{"formula": "Sc2CuIn3", "sg": "P3m1", "xc": "HSE06 hybrid DFT", "compression modulus [GPa]": 73}
{"formula": "Fe4Co8Al3Si", "sg": "Pm-3m", "xc": "PET-OMat-S (machine-learned potential)", "compression modulus [GPa]": 204}
{"formula": "ScRh2Ga4", "sg": "R-3m, no. 166", "xc": "MACE-MPA-0 (machine-learned potential)", "compression modulus [GPa]": 110}
{"formula": "Fe7Co3", "sg": "P3m1", "xc": "MEAM (force field)", "compression modulus [GPa]": 188}
{"formula": "Cs2CrClBr5", "sg": "I4mm", "xc": "PET-OMat-S (machine-learned potential)", "compression modulus [GPa]": 8}
{"formula": "Zr6CrSb2", "sg": "P-62m", "xc": "DFT (PBEsol)", "compression modulus [GPa]": 120}
{"formula": "CaSiSe3", "sg": "Pm-3m, no. 221", "xc": "HSE06 hybrid DFT", "compression modulus [GPa]": 63}
{"formula": "BaRu2GeP", "sg": "I4mm", "xc": "PET-OMAD-S (machine-learned potential)", "compression modulus [GPa]": 75}